Computed values

compound & symmetry & case & theory & remark & result \\
\hline
Ta4CN & P-3m1 & Zr substituting for Ta (next to 3 C), 1 in 16 & optB88-vdW & - & near-Fermi-level density of states (DOS, window half-width ≈ 0.4 eV) 0.336 states/eV per atom \\
GaAlN$_2$ & Cm, monoclinic & - & HSE06@PBE & - & calculated smallest direct gap 4.270 eV \\
rutile MgF2 & P42/mnm & neutral H interstitial, 24-atom cell, F-rich & LDA & doubtful: it includes the strain energy of another functional's geometry & energy of formation 2.8 eV \\
Y2ScAlN4 & Cm & - & PET-OMat-S (machine-learned potential) & - & bulk modulus B 111 GPa \\